Calculated properties

Q: What does vdW-DF2 give for LiSc2BiO6 (space group R3) (at 8 GPa)?
A: The V/N is 12.2 Å³ per atom.

Q: What does AM05 give for ZrC2 (space group P6/mmm, No. 191)?
A: The formation energy is 0.59 eV per atom.

Task: estimate the DFT-HSE06 result for Sr2Co3Ge (space group R-3m, No. 166) (remark: doubtful: the cell isn't fully relaxed).
Answer: net magnetic moment μ 0.80 μ_B/atom

Task: estimate the DFT-PBEsol result for MgNiCuZn (space group F-43m, No. 216) (under an applied pressure of 5 GPa) (remark: without LO-TO splitting).
Answer: maximum zone-center phonon frequency (no LO-TO splitting) 333 cm-1

Q: What does DFT-r2SCAN give for CaCdSi (space group P4/nmm, No. 129) (at the lattice parameters of CaMgSi)?
A: The ρ0 × λ (∥ c) is 103.5 10⁻¹⁶ Ω m².

Q: What does DFT-HSE06 give for Ag5Zn (space group P-6m2, No. 187)?
A: The formation energy is -0.01 eV per atom.

Task: estimate the DFT-PBEsol result for CdPd5As (space group P4/mmm, No. 123).
Answer: V/N 15.8 Å³ per atom

Task: estimate the DFT-r2SCAN result for Cs2Bi2O5 (space group P1, No. 1) (remark: doubtful: this method may have relaxed the cell to another structure than the given one).
Answer: lowest optical phonon frequency at Γ (imaginary shown as negative) 47.81 cm-1 and mean high-frequency relative permittivity 3.656

Task: estimate the DFT-PBEsol result for Y2Ga (space group I4/mmm, No. 139).
Answer: formation energy -0.42 eV per atom

Q: What does rVV10 give for SnMoS4 (space group Cm)?
A: The formation energy is -0.45 eV per atom.

Q: What does MACE-MPA-0 (machine-learned potential) give for MgB2C2 (space group Pnnm, No. 58)?
A: The V/N is 9.1 Å³ per atom.

Q: What does WC give for ordered ZnS0.6Se0.4 (space group R-3m, No. 166)?
A: The formation energy is -0.62 eV per atom.